isolated neutral Ga–Hf diatomic system, lowest-energy electronic state found by scalar-relativistic r2SCAN → E_HOMO at R = 2.4 Å -4.13 eV
isolated neutral Ge–Ir diatomic system, lowest-energy electronic state found by scalar-relativistic r2SCAN → E_HOMO at R = 1.4 Å -4.99 eV, E_HOMO at R = 1.5 Å -4.96 eV, E_HOMO at R = 1.6 Å -4.72 eV, E_HOMO at R = 1.8 Å -5.29 eV, E_HOMO at R = 2 Å -5.22 eV
isolated neutral Ni–Sr diatomic system, lowest-energy electronic state found by scalar-relativistic r2SCAN → E_HOMO at R = 1.2 Å -3.41 eV, E_HOMO at R = 1.3 Å -3.39 eV, E_HOMO at R = 1.4 Å -3.39 eV, E_HOMO at R = 1.5 Å -3.41 eV, E_HOMO at R = 1.6 Å -3.45 eV, E_HOMO at R = 1.8 Å -3.56 eV
isolated neutral Ca–Re diatomic system, lowest-energy electronic state found by scalar-relativistic r2SCAN → E_HOMO at R = 2.2 Å -3.34 eV, E_HOMO at R = 2.4 Å -2.90 eV
isolated neutral Ga–Pd diatomic system, lowest-energy electronic state found by scalar-relativistic r2SCAN → E_HOMO at R = 1.3 Å -3.84 eV, E_HOMO at R = 1.4 Å -3.91 eV, E_HOMO at R = 1.5 Å -3.99 eV, E_HOMO at R = 1.6 Å -4.06 eV, E_HOMO at R = 1.8 Å -4.15 eV, E_HOMO at R = 2 Å -4.22 eV
isolated neutral V–Sb diatomic system, lowest-energy electronic state found by scalar-relativistic r2SCAN → E_HOMO at R = 1.2 Å -4.20 eV, E_HOMO at R = 1.3 Å -3.72 eV, E_HOMO at R = 1.4 Å -3.87 eV, E_HOMO at R = 1.5 Å -4.29 eV, E_HOMO at R = 1.6 Å -4.06 eV, E_HOMO at R = 1.8 Å -4.46 eV
isolated neutral K–Tc diatomic system, lowest-energy electronic state found by scalar-relativistic r2SCAN → E_HOMO at R = 0.6 Å -5.19 eV, E_HOMO at R = 0.7 Å -5.29 eV, E_HOMO at R = 0.8 Å -5.64 eV, E_HOMO at R = 0.9 Å -5.13 eV, E_HOMO at R = 1 Å -4.61 eV, E_HOMO at R = 1.1 Å -5.02 eV
isolated neutral Ca–Sn diatomic system, lowest-energy electronic state found by scalar-relativistic r2SCAN → E_HOMO at R = 0.25 Å -1.25 eV, E_HOMO at R = 0.3 Å -3.29 eV, E_HOMO at R = 0.35 Å -3.11 eV, E_HOMO at R = 0.4 Å -3.30 eV, E_HOMO at R = 0.45 Å -3.35 eV, E_HOMO at R = 0.5 Å -3.24 eV